DFT results

mBEEF run on orthorhombic Zr4TeSe3 in #25 finished: volume = 20.7 Å³/atom
r²SCAN run on tetragonal Fe-Pt-Ni compound Fe2Pt5Ni3 in #123 finished: volume = 13.4 Å³/atom
rev-vdW-DF2 run on monoclinic Y2CBr2 in #12 finished: volume = 23.5 Å³/atom
PBEsol run on Co3Ni8 in C2/m finished: volume = 10.4 Å³/atom